{"formula": "N on O's site in amorphous InGaZnO4 of low density (5.24 g/cm³)", "case": "at an O site originally bonded to Zn at 2.00 Å, In at 2.04 Å, In at 2.05 Å", "xc": "HSE06", "remark": "a learned potential made the glass; not checked against measurements, and a related check on crystals missed; a single hole may be bound too weakly; one site in one model", "U_eff [eV]": -0.26}